Computed values

compound; symmetry; method; cell length a [angstrom]; c lattice constant [angstrom]; experiment
rhombohedral La1 Rb1 S2; R-3m; r2SCAN; 4.313; 22.97; a = 4.292, c = 22.89 Å (α-NaFeO2 type, X-ray diffraction)